Computed values

Within PET-OMat-S+D3(BJ) (machine-learned potential), tetragonal Cs2O8IBr in I-4m2, No. 119 (+0.5% (001) biaxial strain) is found to have an atomic volume of 21.7 Å³/atom.